According to DFT (r2SCAN), interstitial B diffusion in ZrSi2 (No. 63) (at the energy minimum B displaces one Si atom and sits on its lattice site) (remark: not checked against measurements; an unconverged hop may be higher) has a migration barrier for diffusion within the (010) plane (without zero-point energy) of 1.21 eV and a migration barrier for diffusion within the (010) plane (with zero-point energy) of 1.19 eV.